Calculations on the gas-phase reaction SiCl2(PMe3) → SiCl2 + PMe3 with r2SCAN-D4//PBE0-D3(BJ) (remark: not checked against measurements) yield a bond dissociation enthalpy at 298 K of 119.3 kJ/mol.